First-principles data

At the r2SCAN+rVV10 level, the (001) surface of HgPb2Br4 (space group C2/m) (21.7-Å-thick slab) shows a CBM depth below vacuum of 4.49 eV.
At the DFT-PBEsol level, the (001) surface of Fe3PdNi6 (space group P21/m) (8.2-Å-thick slab) shows a magnetic moment per atom of 1.27 μB/atom.
At the DFT-HSE06 level, the (100) surface of MgPb4Se5 (space group C2/m) (6.1-Å-thick slab) shows an average nearest-neighbour interatomic distance of 2.706 Å, a distance between the top and bottom atomic planes of the slab of 4.477 Å and a shortest interatomic contact of 2.528 Å.
According to DFT-HSE06, the (001) surface of Ru2Si (space group C2/m) (16.2-Å-thick slab) has a density of states within about 0.2 eV of the Fermi energy of 0.424 states/eV per atom.
At the HSE03 level, Pt substituting for Cu in CuPS3 (space group P42/mnm) (12.5% Pt) shows a total magnetic moment per cell of 1 μ_B and a largest single-site spin moment (m_max) of 0.394 μ_B.
According to PET-OMat-S (machine-learned potential), Cl substituting for Se (site 2 of 3) in Ba6SSe5 (space group C2/m) (1 in 20) has a substitutional energy of -0.63 eV.
At the DFT-PBEsol level, ordered Zr0.5Ti0.5O2 (space group P2/c) shows an average volume per atom of 10.5 A^3/atom.
According to DFT-HSE06, the (100) surface of Na3CoO2 (space group P42/mnm) (4.6-Å-thick slab) has an E_surf of 0.47 J m⁻².
At the optB88-vdW level, the (110) surface of MgIr2In (space group Fm-3m) (4.5 Å film) (remark: doubtful) shows a density of states within about 0.2 eV of the Fermi energy of 0.982 states/eV per atom.
According to DFT-r2SCAN, the (010) surface of MgCoAs (space group Pnma) (5.9 Å film) has a calculated bandgap energy of 0.00 eV.
At the N12 level, CoTeO3 (space group Pnma) (remark: not the ground state) shows an average volume per atom of 11.5 A^3/atom.
At the r2SCAN+SOC level, the (10-10) surface of Y2Pt3Cu (space group P63/mmc) (9.4-Å-thick slab) (remark: doubtful: it includes the strain energy of another functional's geometry) shows an E_surf of 1.69 J m⁻².